First-principles data

MoO15TaTcW2 in R3c, rhombohedral by r2SCAN meta-GGA → magnetic moment 0.00 μB/atom
Ruddlesden–Popper Ir2O7Sr3(100) in C2/c, monoclinic by r2SCAN meta-GGA → ionization potential 2.15 eV
Ga2GeO5 in P-1, triclinic by r2SCAN meta-GGA → density 5.74 g/cm³, energy above competing phases 12 meV/atom, cohesive energy 4.94 eV/atom [experiment: Ga2GeO5 (Pnnm): density 4.98 g/cm³]
InN2Ti2 in P4/nmm, tetragonal by r2SCAN meta-GGA → formation energy -1.41 eV/atom